Computed values

crystal  space group  case  method  remark  result
orthorhombic ZnGeN2  -  W on the Zn site, 1 out of 8  WC  doubtful: the moment doesn't fit the electron count, so bands are partly filled on this k-mesh  net magnetic moment of the simulation cell (spin only) 0.922 Bohr magnetons; largest on-site spin moment 0.655 Bohr magnetons
Ti5O2  C2/c  (001) surface, 13.4 Å film  HSE06  doubtful: it includes the strain energy of another functional's geometry  specific surface energy 2.22 J m-2
Zr3Cr2N5 (100)  C2/m  17.5 Å thin film  PBEsol  -  net spin moment 0.47 μB/atom
PtBiSb  P213  (001) surface, 6.6 Å film  HSE06  -  electron affinity 4.36 eV
TaNb2MoS8  P-6m2  Sc on the Ta site, 1 out of 4  HSE06+D3(BJ)  -  average DOS within approximately ±0.4 eV of the Fermi level 0.166 states/eV per atom; spin polarization near the Fermi level -52.55 %; largest on-site spin moment 0.630 Bohr magnetons
Sr3Cu2AgZn3  P-62c  -  r²SCAN+D3(BJ)  -  average volume per atom 22.5 A^3/atom
Bi3Te4  R-3m  sheet, 2 layers  HSEsol  doubtful  average DOS within approximately ±0.2 eV of the Fermi level 0.370 states/eV per atom
Mn2FeSn3  Cmmm  -  LDA  -  average DOS within approximately ±0.4 eV of the Fermi level 0.712 states/eV per atom; spin polarization near the Fermi level -22.65 %; largest on-site spin moment 2.343 Bohr magnetons